Simulation summary

| compound | symmetry | system | theory | remark | result |
|---|---|---|---|---|---|
| 4H-SiC | P63mc | Co on Si's site, 4H polytype, hexagonal (h) Si site, charge -2, 3 unpaired electrons, no free-carrier scattering, 1e20 defects/cm³, averaged over directions | HSE06 (partly with r2SCAN force constants) + T-matrix and Boltzmann transport | the same calculation in r2SCAN missed its lab check on dopants that give free carriers; the defect's scattering is probably a little low; leaves out scattering by the defect's spin or reorientation; from a small supercell, whose images affect the defect strongly | lattice thermal conductivity at 300 K (free paths limited by boundaries to 20 nm) 25.4 W/(m K); lattice thermal conductivity at 300 K (free paths limited by boundaries to 100 nm) 54.4 W/(m K); lattice thermal conductivity at 300 K (free paths limited by boundaries to 1000 nm) 102 W/(m K) |
| zincite (ZnO) | - | nickel at the zinc position (Ni$_{\mathrm{Zn}}$), charge +1, 3 unpaired electrons, no free-carrier scattering, 1e20 defects/cm³, averaged over directions | PBEsol (partly with r2SCAN force constants) + T-matrix and Boltzmann transport | the same calculation in r2SCAN missed its lab check on dopants that give free carriers; the defect's scattering is probably a little low; leaves out scattering by the defect's spin or reorientation | lattice thermal conductivity at 300 K (with only the defect's force-constant change) 43.4 W/(m K) |
| MgO | Fm-3m | P on O's site, charge -1, no free-carrier scattering, 1e20 defects/cm³ | HSE06 (partly with r2SCAN force constants) + T-matrix and Boltzmann transport | the same calculation in r2SCAN missed its lab check on dopants that give free carriers | lattice thermal conductivity at 300 K (with only the defect's mass change) 52.5 W/(m K) |
| ZB GaAs | - | phosphorus at the gallium position (P$_{\mathrm{Ga}}$), charge +2, no free-carrier scattering, 1e20 defects/cm³ | PBEsol (partly with r2SCAN force constants) + T-matrix and Boltzmann transport | the same calculation in r2SCAN missed its lab check on dopants that give free carriers; the defect's scattering is probably a little low | lattice thermal conductivity at 300 K (free paths limited by boundaries to 20 nm) 5.04 W/(m K); lattice thermal conductivity at 300 K (free paths limited by boundaries to 100 nm) 10.4 W/(m K); lattice thermal conductivity at 300 K (free paths limited by boundaries to 1000 nm) 19.6 W/(m K) |